Computed values

| Crystal | System | Method | Remark | Result |
|---|---|---|---|---|
| amorphous HfO2 with 6.7×10¹⁴ OH/cm² | reaction HfCl4 → HfCl3* + Cl* at a full inhibitor layer of butyl(dimethylamino)dimethylsilane (bound by SiMe2(nBu)(NMe2) + H* → SiC6H15* + C2H7N; 2.5 per nm²), less one molecule per cell,, 1.19 nm² surface unit cell | r2SCAN+rVV10 | not checked against measurements; one patch of a glass that a learned potential made | reaction energy before product desorption, relative to the separated reactants -1.24 eV |
| amorphous SiO2 with 4.1×10¹⁴ OH/cm² | reaction O-H* + NiCp2 → O-Ni(C5H5)* + CpH (NiCp2 = bis(cyclopentadienyl)nickel), 1.45 nm² surface unit cell | optB88-vdW//r2SCAN+rVV10 | not checked against measurements; its electronic state is in doubt; one patch of a glass that a learned potential made; the reference surface relaxed to a lower form; the slab has a lower form | reaction energy before product desorption, relative to the separated reactants -0.67 eV; E_des of the gaseous product 0.88 eV |